formula & system & functional & remark & calculated change in the band gap from the dopants' lattice strain alone [eV] \\
\hline
GaAs (F-43m) with Te on 3.12% of the As sites (6.9×10²⁰ cm⁻³) & periodic array of neutral dopants, at the undoped r2SCAN lattice & DFT-r2SCAN & not checked against measurements; rough, as the carriers share unlike valleys & -0.115 \\